First-principles data

Calculations on ordered ZnTe₀.₇₅Se₀.₂₅ (space group P4̄3m, cubic) (temperature: 300) with PBEsol yield a phonon contribution to the thermal conductivity along c at 300 K (Peierls–Boltzmann equation, GGA-PBEsol) of 12.92 W/(m·K).

With r2SCAN, we obtain for LuOs2Al10 (space group Cmcm) a B0 of 132 GPa.